Calculated properties

Fe in Im-3m, H trapped at a vacancy, ferromagnetic by RPBE (remark: not checked against measurements) → log₁₀(N<sub>vac</sub>/N<sub>host</sub>) for a trapped H fraction of 0.5 at T = 100 °C -8.2, log₁₀(N<sub>vac</sub>/N<sub>host</sub>) for a trapped H fraction of 0.5 at T = 400 °C -4.8, log₁₀(N<sub>vac</sub>/N<sub>host</sub>) for a trapped H fraction of 0.5 at T = 800 °C -3.3
amorphous Si<sub>3</sub>N<sub>4</sub> with 4.3 NH<sub>2</sub> and 4.3 NH per 100 Å² of surface, reaction [C2H3O2]* + MoOF4 → F* + [C2H3O2]MoOF3 at a full inhibitor layer of acetic acid (bound by AcOH + NH2* → C2H3O2* + NH3; 4.3 per nm²), less one molecule per cell,, simulation cell cross-section 1.16 nm² by optB88-vdW//r2SCAN+rVV10 (remark: not checked against measurements; from a constrained structure, not a true saddle; its edge-sharing tetrahedra may be unusually reactive; one patch of a glass that a learned potential made; the slab has a lower form) → apparent barrier (transition state vs. separated reactants) 0.50 eV, activation energy E<sub>a</sub> referenced to the adsorbed state 1.75 eV
C40 VSi2 in P6222 by GGA-PBEsol (remark: not checked against measurements) → ρ₀λ product along a (constant mean free path approximation) 16.9 ×10⁻¹⁶ Ω m², resistivity–mean free path product for transport along c, constant-λ approximation 15.0 ×10⁻¹⁶ Ω m², (ρ₀λ)_avg, average over transport directions, constant mean free path 16.2 ×10⁻¹⁶ Ω m²
freestanding (100)-oriented monoclinic Hf<sub>0.5</sub>Zr<sub>0.5</sub>O<sub>2</sub> (P21/c) thin film with a thickness of 6 cation layers, alternating Hf/Zr planes, under -1.5% in-plane biaxial strain, no adsorbates by one-shot HSE06 on r2SCAN+rVV10 orbitals and geometries (remark: not checked against measurements; the k-mesh can miss a band edge) → electron affinity from the bulk CBM, averaged over both surfaces 2.93 eV
gas-phase ligand exchange WH2Cp2 + Zn(C2H5)2 → WH(C2H5)Cp2 + ZnH(C2H5) by ωB97X-D3(BJ) → transition-state entropy at 298 K and 1 bar (relative to the separated reactants, singlet path) -194.7 J/(mol K), zero-point contribution to the transition-state enthalpy (relative to the separated reactants, singlet path) 3.0 kJ/mol
O vacancy in the near-interface region of SiO<sub>2</sub> on polar-face 4H-SiC, 0.7 Å into the amorphous SiO2 from interface 2, the C face, (000-1), of 4H-SiC against SiO2, at a site bonded to 1 C + 1 Si by HSE (remark: one site in one model; this method missed its lab check) → C-13 isotropic hyperfine constant (A<sub>iso</sub>) on the maximum-spin atom, charge state +1 86.6 MHz
In-Ga-Zn oxide (amorphous, 1:3:2 metal atomic ratio), Ga atom (with a share of the trapped electrons; neighbours O at 1.88, 1.89 and 1.95 Å; nearest metal Ga at 2.57 Å; 1.76 Å from the defect) at an O vacancy (charge 0; the missing O was bonded to 2 Ga and 1 Zn; nearest metals Ga at 1.5 Å, Ga at 1.8 Å, Zn at 2.7 Å, Ga at 3.4 Å and Zn at 3.5 Å) by r2SCAN ΔSCF (remark: not checked against measurements; a learned potential made the glass) → core-electron binding energy shift ΔCEBE of Ga 2p from the Ga mean in the defect-free film -0.37 eV
surface reaction SiCl<sub>3</sub>CH<sub>2</sub>CHCH<sub>2</sub>_ads → CH<sub>2</sub>CHCH<sub>2</sub>_ads + SiCl<sub>3</sub>_ads at the Ni/Si-terminated (111) surface of NiSi by r2SCAN+rVV10//rev-vdW-DF2 (remark: the same calculation in rev-vdW-DF2 missed its lab check; only an estimate, as no saddle converged) → activation energy (E<sub>a</sub>) relative to the adsorbed reactant state 2.36 eV, E<sub>TS</sub> relative to the gas-phase reactant 0.31 eV